Computed values

Pd8PtGe2 (palladium platinum germanide) in C2/m by DFT-r2SCAN => average interband dielectric loss factor ε″ over the 800–2500 nm band 52
La3NiPt3 intermetallic in Imm2 by DFT-r2SCAN => average interband dielectric loss factor ε″ over the 800–2500 nm band 28